DFT results

At the r²SCAN+rVV10 level, CsDyZnS3 (Cmcm) shows an energy separation between the two highest valence bands of 0.01 eV.

According to r²SCAN+rVV10, Sn2K2RbBr7 (Imm2) has an energy separation between the two highest valence bands of 0.41 eV.

At the r2SCAN meta-GGA level, LiTl4F5 (I4/m) shows an energy separation between the two highest valence bands of 0.65 eV.

At the r2SCAN meta-GGA level, ZrNa2SiO5 (P21/c) shows an energy separation between the two highest valence bands of 0.00 eV.

According to r²SCAN+rVV10, ThPr2Cs2Te6 (C2/m) has an energy separation between the two highest valence bands of 0.00 eV.

According to r2SCAN meta-GGA, strontium tantalum oxynitride (Cc) has an energy separation between the two highest valence bands of 0.70 eV.

At the r²SCAN+rVV10 level, diborane (P21/c) shows an energy separation between the two highest valence bands of 0.00 eV.

According to r²SCAN+rVV10, YAgLi2Br6 (C2) has an energy separation between the two highest valence bands of 0.01 eV.

According to r2SCAN meta-GGA, NaMg(SO4)F·2H2O (P21/m) has an energy separation between the two highest valence bands of 0.07 eV.

According to r2SCAN meta-GGA, PdRaO3 (P63/mmc) has an energy separation between the two highest valence bands of 0.00 eV.

At the r²SCAN+rVV10 level, Ca2CsCl5 (Immm) shows an energy separation between the two highest valence bands of 0.10 eV.

According to r²SCAN+rVV10, Tb2TeSe2 (Immm) has an energy separation between the two highest valence bands of 0.11 eV.